Computed values

Ca₃InV₄P₈O₃₂ (No. 8) by r²SCAN+U -> ρ_calc 3.52 g/cm^3, energy relative to competing phases 13 meV atom⁻¹
Rb₂CO₃ (No. 14) by r2SCAN -> ρ_calc 3.56 g/cm^3, energy relative to competing phases -289 meV atom⁻¹, cohesive energy 4.82 eV atom⁻¹ [experiment: density 3.47 g/cm³]
AuCdCuSiSe₂S₂ (No. 4) by r2SCAN -> ρ_calc 5.76 g/cm^3, energy relative to competing phases 64 meV atom⁻¹, cohesive energy 3.47 eV atom⁻¹
orthorhombic perovskite CaKCl₃ by r²SCAN+rVV10 -> ρ_calc 2.21 g/cm^3, energy relative to competing phases -6 meV atom⁻¹, cohesive energy 4.04 eV atom⁻¹ [experiment: density 2.155 g/cm³ (chlorocalcite, X-ray cell)]
Au₄Mg₆Ac (No. 187) by r2SCAN -> ρ_calc 8.24 g/cm^3, energy relative to competing phases 3 meV atom⁻¹, cohesive energy 3.11 eV atom⁻¹, electronic density of states at the Fermi level N(EF) 0.47 per eV per atom
CrFeTeO₆ (No. 102) by r²SCAN+U -> ρ_calc 5.76 g/cm^3, energy relative to competing phases 2 meV atom⁻¹
Ni₂LuSi₃ (No. 139) by r2SCAN -> ρ_calc 7.18 g/cm^3, energy relative to competing phases 20 meV atom⁻¹, cohesive energy 5.30 eV atom⁻¹, electronic density of states at the Fermi level N(EF) 0.40 per eV per atom
AgVAs2Se6 (P1) by r²SCAN+rVV10 -> ρ_calc 5.31 g/cm^3, energy relative to competing phases 75 meV atom⁻¹, cohesive energy 3.31 eV atom⁻¹
grumiplucite (HgBi₂S₄) by r²SCAN+rVV10 -> ρ_calc 6.99 g/cm^3, energy relative to competing phases -12 meV atom⁻¹, cohesive energy 2.97 eV atom⁻¹ [experiment: density 7.02 g/cm³ (grumiplucite, calculated from X-ray cell)]
MoN (No. 194) by r2SCAN -> ρ_calc 9.14 g/cm^3, cohesive energy 5.71 eV atom⁻¹, electronic density of states at the Fermi level N(EF) 0.34 per eV per atom [experiment: MoN (hexagonal): density 9.2 g/cm³ (298 K)]
InSi₃Bi (No. 11) by r²SCAN+rVV10 -> ρ_calc 6.22 g/cm^3, energy relative to competing phases 415 meV atom⁻¹, cohesive energy 3.53 eV atom⁻¹, electronic density of states at the Fermi level N(EF) 0.44 per eV per atom
witherite (BaCO3) (Pnma) by r2SCAN -> ρ_calc 4.30 g/cm^3, cohesive energy 6.09 eV atom⁻¹ [experiment: density 4.3 g/cm³ (synthetic)]
Sc₇YB₁₆ (No. 191) by r2SCAN -> ρ_calc 3.86 g/cm^3, energy relative to competing phases 16 meV atom⁻¹, cohesive energy 6.31 eV atom⁻¹, electronic density of states at the Fermi level N(EF) 0.29 per eV per atom
zinc blende CoO by r2SCAN -> ρ_calc 5.46 g/cm^3, cohesive energy 4.90 eV atom⁻¹ [experiment: CoO (Fm-3m): cohesive energy 937 kJ/mol (heats of formation); CoO (halite, Fm-3m): density 6.45 g/cm³ (calculated from molar volume)]
La₃N₂ (No. 12) by r²SCAN+rVV10 -> ρ_calc 6.62 g/cm^3, energy relative to competing phases 36 meV atom⁻¹, cohesive energy 5.71 eV atom⁻¹, electronic density of states at the Fermi level N(EF) 0.54 per eV per atom
β-Ti₄Bi₂O₁₁ by r²SCAN+rVV10 -> ρ_calc 6.36 g/cm^3, energy relative to competing phases 0 meV atom⁻¹, cohesive energy 6.11 eV atom⁻¹ [experiment: Ti4Bi2O11 (C2/c): density 6.1 g/cm³ (single crystal, pycnometric)]
GaMgLa (No. 189) by r2SCAN -> ρ_calc 5.03 g/cm^3, energy relative to competing phases -45 meV atom⁻¹, cohesive energy 3.38 eV atom⁻¹, electronic density of states at the Fermi level N(EF) 0.15 per eV per atom
scheelite-type BaMoO4 (I41/a) by r²SCAN+U -> ρ_calc 4.91 g/cm^3, energy relative to competing phases -113 meV atom⁻¹ [experiment: density 4.975 g/cm³ (298 K)]
AlCuSeS (No. 24) by r2SCAN -> ρ_calc 4.20 g/cm^3, energy relative to competing phases 9 meV atom⁻¹, cohesive energy 4.10 eV atom⁻¹
Al₁₅TaC₈ (No. 156) by r²SCANh -> ρ_calc 3.58 g/cm^3, energy relative to competing phases 241 meV atom⁻¹
BaBe(PO4)F (Cc) by r²SCAN+rVV10 -> ρ_calc 4.41 g/cm^3, energy relative to competing phases -28 meV atom⁻¹, cohesive energy 5.96 eV atom⁻¹ [experiment: BaBe(PO4)F (babefphite, P1): density 4.325 g/cm³ (calculated from cell, X-ray cell)]
Zn₁₇Ce₂ (No. 166) by r2SCAN -> ρ_calc 7.60 g/cm^3, energy relative to competing phases -6 meV atom⁻¹, cohesive energy 2.01 eV atom⁻¹, electronic density of states at the Fermi level N(EF) 0.28 per eV per atom
ZnGeTeO₆ (No. 149) by r2SCAN -> ρ_calc 6.19 g/cm^3, energy relative to competing phases 9 meV atom⁻¹, cohesive energy 4.17 eV atom⁻¹
Mn(BF4)F (Pnma) by r²SCAN+U -> ρ_calc 2.92 g/cm^3, energy relative to competing phases 15 meV atom⁻¹
Ga₁₅In₁₆AgSb₃₂ (No. 119) by r²SCAN+rVV10 -> ρ_calc 5.67 g/cm^3, energy relative to competing phases 34 meV atom⁻¹, cohesive energy 2.98 eV atom⁻¹, electronic density of states at the Fermi level N(EF) 0.21 per eV per atom
InMgY₃ (No. 63) by r2SCAN -> ρ_calc 4.77 g/cm^3, energy relative to competing phases 11 meV atom⁻¹, cohesive energy 3.63 eV atom⁻¹, electronic density of states at the Fermi level N(EF) 0.60 per eV per atom
LiBiS2 (R-3m) by r2SCAN -> ρ_calc 5.40 g/cm^3, energy relative to competing phases -5 meV atom⁻¹, cohesive energy 3.29 eV atom⁻¹
L10 MnIr (P4/mmm) by r2SCAN -> ρ_calc 15.14 g/cm^3, energy relative to competing phases -127 meV atom⁻¹, cohesive energy 5.65 eV atom⁻¹, electronic density of states at the Fermi level N(EF) 0.47 per eV per atom
BaPtSn3 (Cmmm) by r²SCAN+rVV10 -> ρ_calc 8.24 g/cm^3, cohesive energy 4.42 eV atom⁻¹, electronic density of states at the Fermi level N(EF) 0.363 per eV per atom
In₂K₃Te₄ (No. 58) by r²SCANh -> ρ_calc 4.05 g/cm^3, energy relative to competing phases 57 meV atom⁻¹
SnZn₃K₂P₄ (No. 8) by r²SCAN+rVV10 -> ρ_calc 3.81 g/cm^3, energy relative to competing phases 7 meV atom⁻¹, cohesive energy 2.90 eV atom⁻¹
AlIn₂Ti₅ (No. 139) by r2SCAN -> ρ_calc 5.71 g/cm^3, energy relative to competing phases 9 meV atom⁻¹, cohesive energy 4.24 eV atom⁻¹, electronic density of states at the Fermi level N(EF) 0.81 per eV per atom